Within r2SCAN, the (001) surface plane of IrBe₂ (I4/mmm) is found to have a surface energy of 1.2 J m-2.
Within r2SCAN, the (110) surface plane of Cs₂PbGe (P4̄2c) is found to have a surface energy of 0.2 J m-2.
The (112) surface plane of Pt₂TiO₆ (P4₂/mnm) was studied in r2SCAN, where its surface energy equals 1.8 J m-2.
Within r2SCAN+rVV10, the (001) surface plane of ottemannite tin sesquisulfide is found to have a surface energy of 0.2 J m-2.